Calculated properties

When polar Pca2₁ Hf$_{0.5}$Zr$_{0.5}$O$_2$ with cation-site fractions of 6.25% Y and 6.25% P (zero pressure, single Hf$_{14}$Zr$_{14}$Y$_2$P$_2$O$_{64}$ SQS realization, uniform (no nucleation or domain walls) switching via Pbcm with through-plane O displacement past the cations) is calculated with HSE06 on r2SCAN+rVV10 geometries, the theoretical band gap (at the transition state) is 5.23 eV.

We ran r2SCAN+rVV10 on antipolar o-ZrO$_2$ (Pbca) with 6.25% In cation substitution compensated by 1.56% vacancies on the O sublattice (+2% biaxial strain relative to the polar phase's (001) plane, lowest-energy orientation for this phase, one Zr$_{30}$In$_2$O$_{63}$ SQS cell) and found that its effective coordination number of In is 6.3, its mean bond length of In is 2.203 Å, its effective coordination number of Zr is 6.7, its mean bond length of Zr is 2.159 Å, its effective coordination number of O is 3.4 and its mean bond length of O is 2.159 Å.

When a Cl atom (in Cl3Si; bonded to Si; one of 3 alike) of the adsorbed product of the step SiCl4 → SiCl3* + Cl* on clean Al(111) (surface concentration Γ = 0.91 nm⁻²) is calculated with r2SCAN ΔSCF on r2SCAN+rVV10 geometries (remark: not checked against measurements; the product may have lower forms), the core-level Cl 2p3/2 binding-energy shift (relative to Cl bonded to Si in gaseous SiCl4, after adding the adsorbate-free surface's work function) is -3.39 eV, the initial-state part of the Cl 2p3/2 shift (relative to Cl bonded to Si in gaseous SiCl4, after adding the adsorbate-free surface's work function) is -1.10 eV and the final-state (screening) part of the Cl 2p3/2 shift (relative to Cl bonded to Si in gaseous SiCl4, after adding the adsorbate-free surface's work function) is -2.29 eV.

We ran RPBE on r2SCAN geometries on the recoil ejection of H from the surface of dimerized Si(100) (2×1) precovered with one H per dimer atom and loaded with an additional 5.1 HCl per nm² (outward normal impulse on the hydrogen atom, bound to 1 surface silicon atom and recessed 1.55 Å from the highest atom, 1.18 nm² simulation cell at 0 K) (remark: the same calculation in r2SCAN missed its lab check on differences between elements' cohesive energies) and found that its frozen-atom removal energy (to take neutral H far away with every atom frozen) is 3.65 eV.

When a C atom (in C9H21O3Ti; bonded to H, O and 2 C; C-O 1.44 Å, C-C 1.51 to 1.52 Å; one of 2 alike) of the adsorbed product of the step O-H* + Ti(OiPr)4 → O-Ti(OiPr)3* + iPrOH on hydroxylated (010) surface of β-Ga$_2$O$_3$ with OH densities of 5.8 nm⁻² (terminal) and 5.8 nm⁻² (bridging) (surface concentration Γ = 0.73 nm⁻²) is calculated with PBEsol ΔSCF on r2SCAN+rVV10 geometries (remark: its lab check passed, but had no case like this; the product may have lower forms), the core-level C 1s binding energy (from the vacuum level of the adsorbate-free surface, calibrated to one measured line) is 291.17 eV.

When the reaction Al(dmap)(CH3)2* → Al(dmap)(CH3)* + CH3* on Al/Cu-terminated θ-CuAl2(101) (dmap: 1-dimethylamino-2-propoxide) is calculated with rev-vdW-DF2 (remark: this method puts whole depositions too far uphill), the reaction energy (each species adsorbed separately) is -0.37 eV.

We ran PBEsol ΔSCF on r2SCAN+rVV10 geometries on a C atom (bonded to H and 2 C, and to Co of the surface; one of 2 alike) of intact adsorbed CpH on Si-terminated bare CoSi$_2$(111) surface (outermost trilayer Si-Co-Si) (surface concentration Γ = 0.91 nm⁻²) (remark: not checked against measurements) and found that its core-level C 1s binding-energy shift (relative to C bonded to H and 2 C in gaseous CpH, C-C 1.35 to 1.46 Å, after adding the adsorbate-free surface's work function) is -1.06 eV.

We ran r2SCAN+rVV10 on the band of the bend of OH bonded to Si (the higher in wavenumber of 2 such; one mode per cell) at the reacting site after the step O-H* + Si(nPr)(OMe)3 → O-Si(OMe)3* + C3H8 on amorphous SiO$_2$ with 4.1 OH/nm² (cell covering 1.5 square nanometres) (remark: not checked against measurements; one small patch, and a learned potential made the glass; the product may have lower forms) and found that its infrared intensity (per cell, field normal to the surface) is 28 km/mol.

When a surface O atom (bonded to W of the adsorbate; 4.6 Å above the adsorbate-free surface's top heavy atom) beside reacted WCl6 (split into Cl5OW (with O from the slab, on Al) and Cl (on Al)) on clean (0001) face of Al$_2$O$_3$ in the alpha phase (surface concentration Γ = 0.73 nm⁻²) is calculated with r2SCAN ΔSCF on r2SCAN+rVV10 geometries (remark: its lab check passed, but had no case like this; other products may be lower), the initial-state part of the O 1s shift (relative to the substrate's own line) is 2.97 eV.

We ran rev-vdW-DF2 on the reaction Ni(iPr-dad)2* → Ni(CH3CH(CH3)NCHCHNC(CH3)CH3)(iPr-dad)* + H* on Al/Ni-terminated NiAl(110) precovered with 1.8 CH3CH(CH2)CH3 per nm² (1.64 nm² cell, iPr-dad: 1,4-diisopropyl-1,4-diazabutadiene) (remark: this method missed its lab check on clean surfaces' barriers; any barrier to entering the layer is left out) and found that its energy of the transition state relative to the gas-phase reactant is -0.35 eV.

We ran r²SCAN on substitutional Ag on the Mg site in MgO in Fm$\bar{3}$m, #225 (M$_{tot}$ = 1 μ_B at q = +2, M$_{tot}$ = 2 μ_B at q = +1) (remark: one charge would lose its carrier to a band; from an extrapolated curve; such values missed their lab check) and found that its relaxation energy (charge +2, from the geometry of charge +1) is 0.89 eV and its Huang Rhys factor (charge +2, from the geometry of charge +1) is 13.

When gaseous Ru(EtCp)Me (name: (ethylcyclopentadienyl)(methyl)ruthenium) is calculated with binary-encounter-Bethe (BEB) theory on G0W0 levels//ωB97X-D3(BJ) (remark: not checked against measurements), the total electron-impact ionization cross section at 8 eV is 0.350 Å², the total electron-impact ionization cross section at 10 eV is 1.68 Å², the total electron-impact ionization cross section at 12 eV is 3.43 Å², the total electron-impact ionization cross section at 15 eV is 6.98 Å², the total electron-impact ionization cross section at 20 eV is 13.3 Å² and the total electron-impact ionization cross section at 30 eV is 21.9 Å².

We ran r2SCAN+rVV10 on a threefold-coordinated Ga atom with one dangling bond and three N neighbours, near the interface between SiO$_2$ and the polar faces of Al$_{0.25}$Ga$_{0.75}$N (0.6 Å into the Al0.25Ga0.75N from interface 1, the metal face, (0001), of Al0.25Ga0.75N against SiO2, total charge 0, reaction: among the atoms of Ga• + NH3, a step that breaks Ga-N and N-H and forms Al-N and Ga-H) (remark: one path at one site in one model; an end point may not be fully relaxed; the path dips below its end; not checked against measurements) and found that its reaction energy (final less initial state) is 0.77 eV.

When the reaction Ge-H* + Si2Cl6 → Ge-Si(SiCl3)Cl2* + HCl (ligand exchange on a hydrogen-ended surface; SiCl3 = trichlorosilyl) on H-terminated Ge(111) with one H per top-layer Ge atom (cell cross-section 1.25 nm² parallel to the surface) is calculated with r2SCAN+rVV10, the length of the new Si-Ge bond in the product is 2.41 Å.

We ran RPBE on rescaled rev-vdW-DF2 geometries on inward transport of H at the Si-terminated hexagonal MoSi$_2$(10$\bar{1}$1) surface (9.8 H/nm² adlayer (7/cell), weakest-bound atom, subsurface ≤ 2.15 Å deep → 2.15–4.3 Å deep, most stable site of each range, rest on the surface) (remark: not checked against measurements) and found that its overall barrier (without zero-point energy) is 0.55 eV.

When cyclo[C(CH2CH2)CHCHCHCH] adsorbed on Al/Ru-terminated RuAl(110) is calculated with rev-vdW-DF2, the net Bader charge on the adsorbate is -1.00 e, the work function change on adsorption (one adsorbate per 1.01 nm²) is -0.87 eV and the highest harmonic wavenumber of the adsorbate is 3087 cm-1.

When SiH$_2$Cl$_2$(ads) on Si-terminated t-WSi$_2$(112) (O precoverage = 14.5 nm⁻²) (1.24 nm² of surface per periodic cell) is calculated with optB88-vdW//rev-vdW-DF2 (remark: the same calculation in rev-vdW-DF2 missed its lab check on clean surfaces; the surface itself rearranges; it may split as it lands; the layer has a lower arrangement that the search missed; may include a further rebuilding of the surface), the adsorption energy (negative if bound) is -0.52 eV and the change in adsorption energy from the clean surface (positive if weaker) is -0.06 eV.

When a Br atom (bonded to Ti, and to Rh of the surface) of intact adsorbed TiBr4 on clean Rh(111) (surface concentration Γ = 1.01 nm⁻²) is calculated with PBEsol ΔSCF on r2SCAN+rVV10 geometries (remark: its lab check passed, but had no case like this; partly dissociated, with a bond stretched by over 18%), the core-level Br 3d5/2 binding energy (from the Fermi level, calibrated to one measured line) is 68.84 eV.

When the etch step *Pd + *Br → PdBr(g) (the Pd is an adatom, and takes Br from the terrace) on Pd(111) + 1.0 Br nm⁻² (terrace) (simulation cell with a 1.05 nm² cross-section parallel to the surface) is calculated with transition-state theory on rev-vdW-DF2//r2SCAN+rVV10 (remark: not checked against measurements; a higher saddle may lie on the way; its electronic state is in doubt; the products lie above the transition state), the log10 of the rate constant of crossing the barrier in s⁻¹ (25 °C) is 10.0, the log10 of the rate constant of crossing the barrier in s⁻¹ (250 °C) is 11.0 and the log10 of the rate constant of crossing the barrier in s⁻¹ (600 °C) is 11.6.

When a Si vacancy with added 2 H near the interface of HfO2/SiO2 on Si(001) (at a depth of 3.0 Å in Si, measured from interface 1 between its upper (001) face and SiO$_2$) is calculated with r²SCAN (remark: one site in one model; the same calculation in HSE06 missed its lab check), the transition level above valence band of Si (0/-1) is 0.74 eV.

When the surface reaction HCOOH* → CHOH* + O* over Ru(0001) in the presence of 2.5 adsorbed acac groups per nm² (1.59 nm² cell, acac: acetylacetonate) is calculated with rev-vdW-DF2, the O-C distance in the transition state (breaking bond) is 1.79 Å, the magnitude of the transition state's imaginary frequency (rigid slab) is 253 cm-1, the net Bader charge on the adsorbate in the transition state is -0.55 e and the zero-point correction to the forward barrier is -0.04 eV.

We ran HSE on molecular O$_2$ at an interstitial site in a-InGaZnO$_4$ generated with a cooling rate of 3 K/ps (remark: a learned potential made the glass; not checked against measurements; it may sooner change its charge at most sites; a lower hop is often missed; one hop doesn't show how mobile it is; the sites that gave a value needn't be typical) and found that its standard deviation over sites beside voids of the lowest single-hop barrier (charge 0, O2 moves to another place) is 0.80 eV.

When Mn at an interstitial site in zinc-blende GaAs (q = +2, S = 5/2, without phonon–carrier scattering, n$_{def}$ = 1×10²⁰ cm⁻³) is calculated with HSE06 (partly with r2SCAN force constants) + T-matrix and Boltzmann transport (remark: the same calculation in r2SCAN missed its lab check on dopants that give free carriers; the defect's scattering is probably a little low; leaves out scattering by the defect's spin or reorientation), the reduction of the lattice thermal conductivity at 300 K is 31 % and the added thermal resistivity at 300 K is 9.9 m K/kW.

We ran rev-vdW-DF2 on the band of the rock of CH3 bonded to N (the highest in wavenumber of 4 such; one mode per cell) at the reacting site before the step NMe2* → NMe* + CH3* (earlier: NMe2 is adsorbed alone) on clean Mo(110) (cell covering 1.1 square nanometres) (remark: not checked against measurements) and found that its infrared intensity (per cell, field normal to the surface) is 5.9 km/mol.